Simulation summary

When zinc and zirconium co-doped Al0.75Sc0.25N, rocksalt phase, at 4.17% and 4.17% of the cation sites, respectively (stress-free, one quasi-random Al32Sc12Zr2Zn2N48 cell) is calculated with r2SCAN meta-GGA (remark: the same calculation in r2SCAN+rVV10 missed its lab check), the relative energy with respect to the wurtzite phase is 199.4 meV per formula unit. We ran rev-vdW-DF2 on the bond-breaking step CH3CH(CH3)OH* → CH3CH(CH3)O* + hydrogen adatom on rhodium (111) with a preadsorbed PF3 density of 3.0 nm⁻² (1.01 nm² cell) and found that its O–H distance in the transition state, breaking bond is 1.53 Å, its transition-state imaginary-mode wavenumber with immobile slab atoms, sign dropped is 847 cm⁻¹, its q_Bader(ads) at the TS is -0.21 e and its change in forward activation energy on including zero-point energy is -0.24 eV. We ran harmonic transition-state theory on RPBE//rev-vdW-DF2 on the bond-breaking step CH3CH2OH* → CH3CH2O* + hydrogen adatom on molybdenum (110) with a preadsorbed CH2CHCHCH2 density of 1.8 nm⁻² (1.12 nm² cell) (remark: the layer has a lower arrangement that the search missed) and found that its log10 kf(200 °C) in s⁻¹ is 11.3, its log10 kf(300 °C) in s⁻¹ is 11.7, its log10 kf(400 °C) in s⁻¹ is 12.0 and its log10 of the reverse rate constant in s⁻¹ at 300 °C, per site at unit coverages is -1.6. When an erbium-for-scandium substitution in cubic Sc2O3 (on the 24d site with 6 O neighbours at a mean 2.12 Å) is calculated with r2SCAN meta-GGA (remark: this charge state isn't settled), the dNN(Er–O) at q = +1 is 2.12 Å and the displacement of Er from the lattice site in charge state +1 is 0.03 Å. We ran HSE06 (relaxed in HSE06) + transition-state theory with r2SCAN prefactors on O_i defect in amorphous Ga-Zn oxide, cation ratio Ga:Zn = 1:2 (mean over sites) (remark: a learned potential made the glass; not checked against measurements; it may sooner change its charge at most sites; a lower hop is often missed) and found that its log10 of the lowest-barrier hop rate per second, charge 0, O-O bond passing to another pair of O, at 100 °C is -7.0, its log10 of the lowest-barrier hop rate per second, charge 0, O-O bond passing to another pair of O, at 250 °C is -1.2 and its log10 of the lowest-barrier hop rate per second, charge 0, O-O bond passing to another pair of O, at 400 °C is 2.0. When γ-InSe (R3m) with Zn on 2% of the In sites (3.4×10²⁰ cm⁻³) (bulk layered crystal, periodic array of neutral dopants, site beside 3 Se and 1 In (in its layer's lower half, along z), at the undoped r2SCAN+rVV10 lattice, site symmetry 3m, no spin-orbit coupling) is calculated with TASK on r2SCAN+rVV10 geometries (remark: the same calculation in HSE06 missed its lab check; another form is close in energy, and other methods may prefer it), the c-axis optical effective mass of the pure host with the Fermi level rigidly shifted to give the same hole density is 0.238 m₀ and the optical effective mass in the plane normal to c of the pure host with the Fermi level rigidly shifted to give the same hole density is 1.33 m₀. We ran r2SCAN+rVV10//rev-vdW-DF2 on CpH adsorbed on Al-terminated D023-ZrAl3(110) (remark: the same calculation in rev-vdW-DF2 missed its lab check) and found that its adsorbate binding energy (negative = attractive) is -1.22 eV and its E_form using CH4 gas and H2 gas as references is 5.54 eV. When an O atom (bonded to 1 In and 2 Ga at 1.88 to 2.08 Å) in amorphous In-Ga mixed oxide with a molar In-to-Ga ratio of 1:2 (defect-free, quenched sample 8) is calculated with r2SCAN with semicore states (remark: such values missed their lab check; a learned potential made the glass), the ¹⁷O quadrupole coupling C_Q (eQV_zz/h) is 4.74 MHz. We ran rev-vdW-DF2 on r2SCAN+rVV10 geometries on the reaction Sn-O + H2O → Sn-OH + H-O of one molecule with one Sn-O bond in SnO2 (amorphous) (at one 1.97 Å bond picked for a low product, with the attacked Sn bonded to 5 O, and the leaving O to 2 Sn at an angle of 142° to the bond) (remark: barely checked against measurements; a learned potential made the glass; other bonds change too; probably about 0.2 eV too low, to judge by coupled cluster on molecules; the search is unsure in glasses with a metal; the attacked bond doesn't fully break) and found that its transition-state energy relative to the gas-phase molecule and pristine glass is 0.09 eV and its E_act with respect to the molecule's most favorable state next to the bond is 0.43 eV. We ran LAK on r2SCAN geometries on the Ia-3 phase of In2O3 with rhenium incorporated at 3.12% of its indium sites (9.5×10²⁰ dopants per cm³) (periodic array of neutral dopants, site beside 6 O, at the undoped r2SCAN lattice, site symmetry -3, no spin-orbit coupling) (remark: not checked against measurements) and found that its magnetic moment per impurity atom is 3.01 Bohr magnetons, its magnetic moment of the rhenium atom is 2.46 Bohr magnetons and its moment carried by the atoms neighbouring rhenium is 0.15 Bohr magnetons. We ran ωB97M-V//ωB97X-D3(BJ) on the gas-phase dissociative ionization e⁻ + TePhCl → TeCl + Ph⁺ + 2 e⁻ (remark: not checked against measurements) and found that its thermodynamic energy threshold E_thr at 0 K is 10.76 eV. We ran DD-PBE0 on HSE06 geometries on a cobalt-for-titanium substitution in tetragonal SrTiO3 (charge 0, spin 1/2, about C1 symmetry, nucleus: Co with 6 O at 1.82 to 1.95 Å, part of the defect and with the most spin) (remark: some of the distortion may be the host's own) and found that its Voronoi spin population of the atom is 0.920 electrons. We ran LAK on r2SCAN geometries on a Zn atom (bonded to 4 O; 3.22 Å from the defect) at an O vacancy holding two H (charge +2; as one H on metal and a hydroxyl; the missing O was bonded to 2 Ga and 1 Zn; nearest metals Ga at 1.8 Å, Ga at 1.9 Å, Zn at 2.6 Å, Zn at 3.2 Å and Ga at 3.4 Å) in amorphous In-Ga-Zn-O (In:Ga:Zn = 1:3:6) (remark: such values missed their lab check; a learned potential made the glass) and found that its ⁶⁷Zn C_Q is -27.5 MHz. When an In atom (bonded to 5 O and 1 H; to 6 O without the defect; 2.08 Å from the defect) at an O vacancy holding one H (charge +1; as H on metal; the missing O was bonded to 2 In and 2 Zn; nearest metals Zn at 2.0 Å, In at 2.1 Å, Zn at 2.1 Å, In at 2.5 Å and Zn at 2.9 Å) in amorphous In-Zn mixed oxide with a molar In-to-Zn ratio of 1:2 is calculated with r2SCAN meta-GGA (remark: such values missed their lab check, which had only other elements; a learned potential made the glass), the quadrupole coupling constant C_Q of ¹¹⁵In is 146 MHz and the quadrupole asymmetry parameter η is 0.48. When heavily doped AlSb (F-43m) with 3.12% substitution of Sb by O ([O] = 5.4×10²⁰ cm⁻³) (periodic array of neutral dopants, at the undoped r2SCAN+rVV10 lattice, site symmetry 3m, no spin-orbit coupling) is calculated with r2SCAN meta-GGA (remark: not checked against measurements), the O contribution to the conduction band minimum is 0.3 % and the energy of the minority-spin conduction band edge relative to the majority-spin edge is 0.019 eV. When Mn on Ga's site next to Zn on Ga's site in wurtzite GaN [P63mc] (charge +1, spin 1, about Cs symmetry, nucleus: Ga with 4 N at 1.93 to 2.02 Å, 3.2 Å from the atom with the most spin, mean of 2 alike) is calculated with DD-PBE0 on HSE06 geometries, the nuclear quadrupole coupling constant (NQCC) of gallium-69 is 24.0 MHz and the Voronoi spin population of the atom is 0.008 electrons. When heavily doped AlAs (F-43m) with 3.12% substitution of Al by Si ([Si] = 6.8×10²⁰ cm⁻³) (periodic array of neutral dopants, at the undoped r2SCAN lattice) is calculated with r2SCAN meta-GGA (remark: not checked against measurements), the SOC correction to EF − EC in a rigid-band model of the pristine host at equal electron density is 0.000 eV. We ran LAK on r2SCAN geometries on an O atom (bonded to 4 Zn; 3.79 Å from the defect) at an O vacancy holding one H (charge +1; as H on metal; the missing O was bonded to 4 Zn; nearest metals Zn at 1.9 Å, Zn at 2.0 Å, Zn at 2.0 Å, Zn at 3.0 Å and Zn at 3.5 Å) in amorphous In-Zn oxide (In:Zn = 1:3) (remark: such values missed their lab check; a learned potential made the glass) and found that its ¹⁷O quadrupole coupling C_Q (eQV_zz/h) is 1.67 MHz. When an O atom (bonded to 1 In and 2 Ga at 1.89 to 2.04 Å) in amorphous In-Ga-Zn-O (In:Ga:Zn = 1:4:1) (defect-free, quenched sample 3) is calculated with LAK on r2SCAN geometries (remark: such values missed their lab check; a learned potential made the glass), the ¹⁷O quadrupole coupling C_Q (eQV_zz/h) is 5.69 MHz. We ran HSE06 (partly with r2SCAN force constants) + T-matrix and Boltzmann transport on a titanium-for-indium substitution in wurtzite InN (charge +1, no free-carrier scattering, 1e20 defects/cm³) (remark: the same calculation in r2SCAN missed its lab check on dopants that give free carriers; the defect's scattering is probably a little low; from a small supercell, whose images affect the defect strongly) and found that its 300 K lattice thermal conductivity k⊥c is 73.7 W/m·K and its κL ∥ c at 300 K is 77.2 W/m·K. When an F atom (bonded to Mo; one of 3 alike) of intact adsorbed MoF6 on amorphous HfO2 with 6.7 F per nm² (coverage 0.84 per nm²) is calculated with HSE06 ΔSCF on r2SCAN+rVV10 geometries (remark: not checked against measurements; one small patch, and a learned potential made the glass; the surface is metastable, as it has a lower form; a bond of the surface opens; less sure, as electrons probably drifted into a level that the hole pulls down), the ΔBE(F 1s) vs. F bonded to Mo in MoF6(g) is -2.53 eV. We ran LDA on r2SCAN+rVV10 geometries on an unsupported (110) nanosheet comprising 8 cationic layers of orthorhombic Pca21-Hf0.5Zr0.5O2 (polar axis c, Hf and Zr in alternate planes, with 1 × (O added as a peroxide) on each face per 37 Å² cell) (remark: not checked against measurements) and found that its E_surf (mean of both faces, relative to the crystal and free O2 at 0 K) is 1.66 J/m^2, its relative energy (references: bulk monoclinic P21/c and free O2, 0 K) is 519.2 meV per cation, its E(parent bulk) − E(monoclinic P21/c bulk) is 43.9 meV per cation, its reaction energy per O added to the bare film as a peroxide from O2 (negative if favourable) is -0.296 eV and its absolute value of the vacuum-level discontinuity across the film is 0.01 eV. We ran r2SCAN-D4//ωB97X-D3(BJ) on gaseous SePh2 (name: diphenylselenium) (remark: not checked against measurements) and found that its vertical ionization potential is 7.43 eV and its ionization energy (adiabatic) is 7.28 eV. When GaP (F-43m) with Se on 1.56% of the P sites (3.9×10²⁰ cm⁻³) (periodic array of neutral dopants, at the undoped r2SCAN lattice, no spin-orbit coupling) is calculated with LAK on r2SCAN geometries (remark: not checked against measurements), the position of the L conduction-band minimum relative to Ec before doping is 0.229 eV, the change in L-valley energy upon doping, measured from the conduction band edge is 0.010 eV and the Ec(Γ) − E_CBM in the undoped host is 0.660 eV. We ran HSE06-D3(BJ)//r2SCAN+rVV10 on the reaction Ge-H* + SiH2(NEt2)2 → Ge-NEt2* + SiH3(NEt2) (ligand's swap with surface hydrogen) on Ge(100)-(2×1) with H-Ge-Ge-H surface dimers (1.28 nm² cell) (remark: not checked against measurements; a lower path may exist) and found that its ΔE‡ (from the adsorbed state) is 1.50 eV, its transition-state energy relative to the separated reactants is 0.68 eV, its energy barrier of the reverse surface reaction, from adsorbed products is 0.86 eV and its overall activation energy, largest rise from any state to a later one, with desorption included is 1.50 eV. When an O vacancy with 2 Al substituting for 2 neighboring Hf near the a-HfO2/a-InGaZnO4 interface (5.7 Å into the amorphous HfO2 from interface 1) is calculated with HSE06 hybrid DFT (remark: one site in one model; the defect moves or rebonds away from this site; this method missed its lab check), the isotropic O-17 hyperfine coupling constant of the atom with the largest spin density, charge state +3 is -49.5 MHz. When an O atom (bonded to 1 In, 1 Ga and 2 Zn; 3.18 Å from the defect) at an O vacancy with one H 4.6 Å away (charge +1; as H on metal; the missing O was bonded to 1 In and 3 Zn; the metals nearest to the vacant site are Zn at 1.9 Å, Zn at 2.3 Å, In at 2.6 Å, Zn at 2.9 Å and Ga at 3.2 Å) in InGaZnO4 (amorphous, quench rate = 270 K/ps) is calculated with HSE06 on r2SCAN geometries (remark: such values missed their lab check; a learned potential made the glass; includes a lasting rearrangement of the glass), the ¹⁷O quadrupole coupling C_Q (eQV_zz/h) is 2.76 MHz. We ran LC-ωPBE-D3(BJ)/SMD//B3LYP-D4 on the aqueous cleavage of the Si-O bond of Si(OH)3-OSO2OH (a cluster model of SiO2 in sulfuric acid) by H3PO4 with H3O⁺ (3 further explicit waters, etchant at 1 mol/L, its parts already together, associative path) (remark: this method missed its lab check; the change with temperature is unreliable) and found that its log10(k_Eyring/s⁻¹) per bond at 80 °C with 1 mol/L pre-associated etchant is 6.2 and its log10(k_Eyring/s⁻¹) per bond at 160 °C with 1 mol/L pre-associated etchant is 5.9. When the F-decorated V_O near the interface between the (100) face of orthorhombic HfO2 and amorphous SiO2 (0.3 Å into the orthorhombic HfO2 from interface 1) is calculated with r2SCAN meta-GGA (remark: one site in one model; not checked against measurements), the binding energy (positive if bound) relative to a free F atom (Fermi level at the VBM of orthorhombic HfO2) is 3.35 eV, the binding energy (positive if bound) relative to a free F atom (Fermi level at mid-gap of orthorhombic HfO2) is 5.80 eV and the binding energy (positive if bound) relative to a free F atom (Fermi level at the CBM of orthorhombic HfO2) is 3.11 eV. We ran r2SCAN meta-GGA on an O atom (bonded to 4 In; 2.75 Å from the defect) at an O vacancy holding two H (charge 0; as two H on metals; the missing O was bonded to 4 In; nearest metals In at 2.1 Å, In at 2.2 Å, In at 2.4 Å, In at 2.9 Å and In at 3.9 Å) in amorphous In2O3 (remark: not checked against measurements; a learned potential made the glass; with the core hole its sign may differ) and found that its initial-state O 1s core-level binding energy shift relative to the O average in the defect-free film is 0.82 eV and its initial-state O 1s core-level binding energy shift relative to the same atom in the defect-free structure is 0.37 eV. When interstitial O near the interface of HfO2/SiO2 on Si(110) (0.4 Å into the Si from interface 1, the upper (110) face of Si against SiO2, bonded to 2 Si at charge 0, bonded to 2 Si at charge -2, Fermi level at the VBM of Si, against O2 molecules) is calculated with HISS (remark: one site in one model; its depth differs with its charge; not checked against measurements), the formation energy (q = -2) is 0.51 eV. When an ordered monolayer of the carboxylic acid C7H5F9O2 (R-COOH → RCOO* + ½ H2, R = 1H,1H,2H,2H-perfluorohexyl) on clean gold (111) surface (3.43 molecules per nm², 1 per cell) is calculated with optB88-vdW on rev-vdW-DF2 geometries (remark: not checked against measurements; without the herringbone reconstruction), the average reaction energy per adsorbate (uncoated surface and gas as reference, negative = favourable) is -0.45 eV.